DFT results

* gas-phase protolysis Rh(C2H4)2(acac) + HCOOH → Rh(C2H4)2(HCOO) + Hacac, Hacac: acetylacetone (enol), acac: acetylacetonate: ωB97M-V//ωB97X-D3(BJ) (remark: this method missed its lab check on transition metals' reaction enthalpies) enthalpy of reaction at 298 K 44.6 kJ/mol, Gibbs free energy of reaction at 100 °C and 1 bar 34.0 kJ/mol, Gibbs free energy of reaction at 200 °C and 1 bar 31.1 kJ/mol, Gibbs free energy of reaction at 300 °C and 1 bar 28.3 kJ/mol, Gibbs free energy of reaction at 400 °C and 1 bar 25.4 kJ/mol
* gas-phase reaction MoH2Cp2 + Si(NH2)3 → MoHCp2 + SiH(NH2)3, second reactant: a molecular model of a K centre, which is a threefold Si with an unpaired electron; surface modeled: silicon nitride: ωB97X-D3(BJ) Hirshfeld charge q(Mo) in the first product 0.36 e, r(Si–H) for the bond formed in the second product 1.49 Å, Mayer bond index for the Si-H bond formed in the second product 0.95, charge on the silicon centre in the second product by Hirshfeld partitioning 0.42 e
* polar Pca2₁ orthorhombic Hf0.5Zr0.5O2, (001) film, in-plane biaxial strain +2%, a single quasi-random Hf16Zr16O64 configuration, best (lowest) unconstrained path found for reversing P in 32 f.u.: r2SCAN+rVV10 (remark: not checked against measurements; the path passes a structure below both polar states; its saddle is one of uniform reversal) ferroelectric switching energy barrier 19.9 meV per formula unit
* amorphous SiO2 surface with an OH density of 4.1 nm⁻², bis(tert-butylimido)bis(dimethylamido)molybdenum adsorbed on a full inhibitor layer of bis(dimethylamino)dimethylsilane (bound by SiMe2(NMe2)2 + H* → SiC4H12N* + C2H7N; 2.1 per nm²), less one molecule per cell,, 1.45 nm² supercell: r2SCAN+rVV10 (remark: not checked against measurements; one patch of a glass that a learned potential made; the reference layer relaxed to a lower form; the slab has a lower form) molecular ΔE_ads (negative for binding) -0.89 eV
* the reaction Mo(NH)F6* → MoF6* + NH* on Mo/N-terminated β-Mo2N(001): rev-vdW-DF2 (remark: this method puts whole depositions too far uphill) reaction energy with each species adsorbed separately -1.09 eV
* bare monoclinic HfO2(-111), ordered monolayer of the thiol C10H5F17S (R-SH → RS* + H*, R = 1H,1H,2H,2H-perfluorodecyl, H* on a surface anion), 3.44 molecules per nm², 3 per cell: r2SCAN+rVV10 on rev-vdW-DF2 geometries (remark: not checked against measurements; protons moved, so the layer isn't quite the equation's product) reaction energy per molecule relative to the uncoated surface and gas-phase molecules (negative = favorable) -2.28 eV
* SiIOH adsorbed on Si-terminated Mo5Si3(110): r2SCAN+rVV10//rev-vdW-DF2 (remark: the same calculation in rev-vdW-DF2 missed its lab check) reaction energy of formation from gaseous H2O, SiH4, HI and H2 -2.78 eV
* Al [Fm-3m], cleavage through a sheet of Pb on Al sites in the (111) plane, 3.63 Pb per nm² or 1 per 4 primitive cells of the plane, neutral cell, cut between atomic planes 2.30 Å apart: r2SCAN unrelaxed cleavage energy at full separation 1.279 J m⁻²
* gaseous PH2⁻, singlet, anion of: phosphorus dihydride: ωB97X-D3(BJ) q_Hirshfeld(P) -0.80 e, Hirshfeld (stockholder) charge of each H atom -0.10 e
* OH-terminated amorphous Al2O3 (7.2 OH nm⁻²), N atom (bonded to 3 H, and to Al of the surface) of intact adsorbed NH3, at a coverage of 0.90/nm²: PBEsol ΔSCF on r2SCAN+rVV10 geometries (remark: not checked against measurements; one small patch, and a learned potential made the glass; the surface is metastable, as it has a lower form) N 1s binding energy shift relative to N bonded to 3 H in gas-phase NH3 1.09 eV
* P42/nmc tetragonal HfO2, Ca on 3.12% of cation sites, compensating O vacancies on 1.56% of O sites, coherent with the (111) plane of the polar phase at -2% biaxial strain, in its own most stable orientation, one SQS supercell (Hf31CaO63): LDA (remark: the same calculation in r2SCAN+rVV10 missed its lab check; the tetragonal cell is distorted, and is tetragonal only on average) film energy relative to the polar orthorhombic phase (Pca2_1) film 22.2 meV per formula unit
* TiCl4/TiO2-terminated tetragonal SrTiO3(001) (clean), coverage 0.83 per nm², reacted: split into Ti (on O and Sr) and 4 × Cl (on Ti), 4 Ti-Cl bonds opened: HSE06-D3//r2SCAN+rVV10 (remark: not checked against measurements; the real surface's reconstruction is left out; other products may be lower) reactive adsorption energy from the gas (negative if exothermic) -4.94 eV
* an isolated pair of neutral Si and Os atoms, lowest electronic state found, the interaction energy over the bare nuclei's repulsion: scalar-relativistic r2SCAN (remark: not checked against measurements) screening function at r = 0.6 Å 0.0325, screening function at r = 0.7 Å 0.0223, screening function at r = 0.8 Å 0.0157
* gallium silicate model compound Si(OH)3-OGa(OH)2(H2O) undergoing Si–O cleavage by H3PO4 in aqueous medium, 3 extra explicit H2O, [etchant] = 1 M, associative pathway: ωB97M-V/C-PCM//B3LYP-D4 (remark: this method missed its lab check; in ωB97M-V/SMD it lies below a neighboring minimum, so is no barrier from that side; includes the metal's uptake of water; the metal may hold too few waters; forms with a further bridge, which can be much lower, were left out) Gibbs free energy of TS2 (Si–O bond cleavage) relative to the separated reactants at 25 °C 32.7 kJ/mol
* low-density amorphous InGaZnO4 (5.53 g/cm³), Zn atom (neighbours O at 1.94, 1.94 and 2.09 Å; H at 1.62 Å; nearest metal Zn at 2.85 Å; 1.62 Å from the defect) at interstitial H (charge -1; as H on metal; nearest metals Zn at 1.6 Å, Zn at 1.7 Å, In at 3.2 Å, In at 3.4 Å and Zn at 3.4 Å): r2SCAN (remark: not checked against measurements; a learned potential made the glass; usually not the lowest form at this charge; without the cell's charged background, about 0.2 eV higher per unit of positive charge; with the core hole its sign may differ) initial-state Zn 1s core-level binding energy shift relative to the Zn average in the defect-free film 0.61 eV, initial-state zinc 1s core-electron binding energy minus that of the same atom without the defect 0.73 eV
* reaction Ta(N(CH3)2)3N* → Ta(N(CH3)2)3* + N* on N-terminated ε-TaN(10-11): optB88-vdW//rev-vdW-DF2 (remark: this method puts whole depositions too far uphill) reaction energy with each species adsorbed separately 0.69 eV
* C [Fd-3m], Na_C defect, defect conc. 1E20/cm³, zero charge, 3 unpaired e⁻: HSE06 (partly with r2SCAN force constants) + T-matrix and Boltzmann transport (remark: the same calculation in r2SCAN missed its lab check; leaves out scattering by the defect's spin or reorientation; from a small supercell, whose images affect the defect strongly; rough, as an atom is too loosely held to be harmonic) phonon thermal conductivity at 300 K with mean free paths limited to 20 nm by boundary scattering 63.6 W/(m K), phonon thermal conductivity at 300 K with mean free paths limited to 100 nm by boundary scattering 177 W/(m K), phonon thermal conductivity at 300 K with mean free paths limited to 1000 nm by boundary scattering 379 W/(m K)
* CaSn [Cmcm], r2SCAN structure, axes c < a < b: HSE06 + Boltzmann transport with a constant mean free path (remark: not checked against measurements) orbital MR (B ⊥ I, Bλ = 100 T nm, three-axis average) 0.56 %, orbital MR (B ⊥ I, Bλ = 1000 T nm, three-axis average) 24 %, orbital LMR at B × MFP = 100 T nm (mean of three axes) 0.12 %, orbital LMR at B × MFP = 1000 T nm (mean of three axes) 3.6 %
* hydrogenated amorphous silicon-carbon alloy (a-SiC:H) with 42 at.% H (model composition Si40C44H60), reaction Si-H + NH3 → Si-NH2 + H2 of one molecule with one Si-H bond, lowest of all such bonds tested: rev-vdW-DF2 on r2SCAN+rVV10 geometries (remark: the same calculation in r2SCAN+rVV10 missed its lab check on reaction energies; the glass is a bond-switching model) ΔE_rxn (vs. free molecule + empty glass, by-product removed to the gas phase, negative = favourable) -0.40 eV
* gaseous Co(acac)2⁻, triplet, anion of: bis(acetylacetonato)cobalt: r2SCAN-D4//ωB97X-D3(BJ) (remark: a ground state's spin is unsure) ΔE_el(triplet → quintet) 0.28 eV
* TlMo3Te3 [P63/m], structure optimized with r2SCAN: r2SCAN (remark: without dispersion, so weakly bound layers or chains may lie too far apart; its Fermi surface is small, so slight doping could change this greatly) v_F (Fermi-surface average) 7.14 ×10⁵ m/s
* TiO2(101) (anatase, clean surface), Si atom (in C3H9Si; bonded to 3 C, and to O of the surface) of reacted SiMe3Cl (split into C3H9Si (on O) and Cl (on Ti)), at a coverage of 0.86/nm²: r2SCAN+rVV10 (remark: other products may be lower) Si-C bond distance 1.86 Å, adsorbate–substrate bond distance d(Si–O) 1.69 Å, height above the topmost non-hydrogen atom of the adsorbate-free surface 1.7 Å
* wurtzite AlN [P63mc], Sc on Al's site, neutral, 1e20 defects/cm³, averaged over directions: r2SCAN + T-matrix and Boltzmann transport (remark: this method missed its lab check) relative reduction in κ_ph (300 K) 42 %, increase in inverse thermal conductivity at 300 K 2.1 m K/kW
* pseudomorphic Mg on Nb(100), 3 monolayers: r2SCAN+rVV10 Φ 3.69 eV, shortest distance between the first layer and substrate Nb atoms 2.99 Å, magnitude of the Hirshfeld spin moment per top-layer atom 0.00 Bohr magnetons
* unsupported (111) nanosheet of 5 cation layers taken from the cubic P-43m polymorph of ZrO2, no adsorbates, symmetry imposed: r2SCAN+rVV10 (remark: not checked against measurements; keeps its phase only while its symmetry is held) average cation Bader charge in cation layer 1 (counted from the surface with the higher vacuum level) 2.68 e, average cation Bader charge in cation layer 2 (counted from the surface with the higher vacuum level) 2.70 e, average cation Bader charge in cation layer 3 (counted from the surface with the higher vacuum level) 2.70 e, average cation Bader charge in cation layer 4 (counted from the surface with the higher vacuum level) 2.70 e, average cation Bader charge in cation layer 5 (counted from the surface with the higher vacuum level) 2.68 e
* reaction Ir(CH2CHCH2)(CO)3(g) + 2 Al(CH3)2Cl(g) → IrAl(s) + Al(CH3)Cl2(g) + CH3CHCH2(g) + 3/2 C2H2(g) + 3 CO(g) + 5/2 H2(g): optB88-vdW//rev-vdW-DF2 (remark: this method missed its lab check, putting depositions too far uphill) ΔE_rxn (electronic) 4.42 eV, free energy change of the reaction at 200 °C, 1 bar of each gas 0.21 eV, free energy change of the reaction at 300 °C, 1 bar of each gas -0.53 eV, free energy change of the reaction at 400 °C, 1 bar of each gas -1.27 eV
* VAl3(211) slab [I4/mmm], outer planes as cut: Al/V/Al/Al at depths of 0.0/0.4/0.8/1.2 Å, axes: 3.8 × 3.8 × 8.3 Å: RPBE//rev-vdW-DF2 (remark: not checked against measurements) work function 3.89 eV
* InCl3 precursor or reactant on an unpassivated β-Ga2O3(010) surface, molecularly adsorbed at 0.73 per nm²: r2SCAN+rVV10 (remark: partly dissociated, with a bond stretched by over 18%; the surface is metastable, as it has a lower form; a bond of the surface opens) E_def,surf 1.36 eV, adsorbate preparation energy 1.65 eV, adsorbate-surface interaction energy relative to the deformed fragments -6.87 eV, nonlocal dispersion contribution to the adsorption energy -0.46 eV, change in zero-point energy upon adsorption 0.04 eV, top harmonic vibrational wavenumber of the adsorbate 388 cm-1
* a-SiCN:H with 39 at.% H (modeled as Si36N22C28H54), one N2 molecule, at one cell's bottleneck, in a ring of 12 Si, 5 C and 7 N atoms, centred 1.42 Å from the nearest atom of the undisturbed glass, closest contact N to H 2.06 Å, at the transition state: r2SCAN+rVV10 (remark: the glass is a bond-switching model) largest harmonic wavenumber of the guest species with the host immobilized 2470 cm-1, harmonic vibrational frequency of the guest's 2nd highest mode with the glass atoms frozen 290 cm-1, 3rd highest guest harmonic frequency in the frozen-host approximation 250 cm-1, 4th highest guest harmonic frequency in the frozen-host approximation 210 cm-1, 5th highest guest harmonic frequency in the frozen-host approximation 180 cm-1
* O-site N dopant in amorphous InGaZnO (In/Ga/Zn = 1/3/2), site: O, original coordination: 3 Ga (1.85, 1.87, 1.89 Å), Fermi level: CBM, reference states: ½N2 and ½O2: HISS (remark: a learned potential made the glass; not checked against measurements, and a related check on crystals missed; one site in one model) ΔE_f (charge +1) 6.39 eV, ΔE_f (charge -1) 2.75 eV
* ZrO2:Sr (6.25 cat%) in the monoclinic P21/c phase with compensating V_O on 3.12% of sites, fully relaxed Zr30Sr2O62 supercell, one special quasi-random structure: r2SCAN mean static dielectric constant at fixed strain 21.0, lowest principal low-frequency permittivity at constant strain, electronic plus ionic 17.9, middle eigenvalue of the static dielectric tensor at fixed strain 21.3, ε_max^S (static, largest principal value) 23.9
* adsorbate-free Ru (0001) facet, Si atom (bonded to 2 F, and to 3 Ru of the surface) of intact adsorbed SiF2, at a coverage of 0.99/nm²: r2SCAN ΔSCF on r2SCAN+rVV10 geometries (remark: not checked against measurements) shift in Si 2p3/2 core ionisation energy (binding energy plus adsorbate-free surface work function) relative to silicon attached to 2 F in SiF2 gas -4.78 eV, initial-state Si 2p3/2 binding energy shift (vs. Si bound to 2 F in gaseous SiF2, work function of the adsorbate-free surface added) -0.26 eV, screening contribution ΔE_scr to the Si 2p3/2 XPS shift from Si with 2 F nearest neighbours in SiF2 vapour, after adding the surface's pre-adsorption work function -4.52 eV